{"compound": "Mo(110)/4H-SiC(0001) contact with F on an interstitial site at the interface", "system": "at a coverage of 1.22 × 10¹⁴ atoms cm⁻²", "method": "HSE06 hybrid DFT", "remark": "another sort of site lies lower; a lone dopant may differ; an idealized interface; the same calculation in r2SCAN failed its lab check on Si and Ge", "shift of the electron barrier (doped less clean) [eV]": -0.15}
{"compound": "P_Si at the NiSi(001)/Si(001) interface", "system": "at a coverage of 0.56 × 10¹⁴ atoms cm⁻²", "method": "r2SCAN meta-GGA", "remark": "an idealized interface; this method failed its lab check", "shift of the electron barrier (doped less clean) [eV]": -0.07}
{"compound": "Sc substituting for Ni at the NiGe(010)/Ge(001) interface", "system": "at a coverage of 1.55 × 10¹⁴ atoms cm⁻²", "method": "HSE06 hybrid DFT", "remark": "another sort of site lies lower; a coarse k-mesh; a lone dopant may differ; an idealized interface; the same calculation in r2SCAN failed its lab check", "shift of the electron barrier (doped less clean) [eV]": -0.16}
{"compound": "platinum contact on GaN, Pt(311)/GaN(10-10), with silicon on the gallium site at the interface", "system": "at a coverage of 2.02 × 10¹⁴ atoms cm⁻²", "method": "r2SCAN meta-GGA", "remark": "a lone dopant may differ; an idealized interface; this method failed its lab check on Si and Ge", "shift of the electron barrier (doped less clean) [eV]": -0.62}
{"compound": "In in place of Ga at the interface of Au(001) on GaAs(001)", "system": "1.56×10¹⁴ per cm²", "method": "HSE06 hybrid DFT", "remark": "a coarse k-mesh; an idealized interface; the same calculation in r2SCAN failed its lab check on Si and Ge", "shift of the electron barrier (doped less clean) [eV]": 0.02}
{"compound": "Al substituting for Si at the Ti₅Si₃(10-11)/Si(001) interface", "system": "at a coverage of 1.69 × 10¹⁴ atoms cm⁻²", "method": "HSE06 hybrid DFT", "remark": "another sort of site lies lower; a nearly equal site gives another shift; an idealized interface; the same calculation in r2SCAN failed its lab check", "shift of the electron barrier (doped less clean) [eV]": 0.47}
{"compound": "Ge substituting for Si at the type-A CoSi₂(111)/Si(111) interface", "system": "at a coverage of 1.95 × 10¹⁴ atoms cm⁻²", "method": "HSE06 hybrid DFT", "remark": "an idealized interface; the same calculation in r2SCAN failed its lab check", "shift of the electron barrier (doped less clean) [eV]": 0.01}
{"compound": "N_Si substitutional defect at the Si(111)/C49-TiSi₂(131) interface", "system": "at a coverage of 1.3 × 10¹⁴ atoms cm⁻²", "method": "r2SCAN meta-GGA", "remark": "another sort of site lies lower; a nearly equal site gives another shift; an idealized interface; this method failed its lab check", "shift of the electron barrier (doped less clean) [eV]": 0.04}